Computed values

Compound & Symmetry & Method & Hill-averaged shear modulus G_H [GPa] & Polycrystalline Young's modulus (Hill) [GPa] & C11 [GPa] & C12 [GPa] & C13 [GPa] & C33 [GPa] \\
\hline
CsScSSe & R3m, rhombohedral & PET-OMAD-S (machine-learned potential) & 26.48 & 66.49 & 76.04 & 27.85 & 24.63 & 104.2 \\